First-principles data

Formula & Theory & Remark & Electron barrier height [eV] & Hole barrier height [eV] \\
\hline
Fm-3m Cu(110) on Fd-3m Gd2Ti2O7(110), fit 2 & r2SCAN+rVV10 with HSE06 band edges & this method failed a lab check: a barrier's change between two metals on one substrate; 4f levels left out & 0.722 & 3.77 \\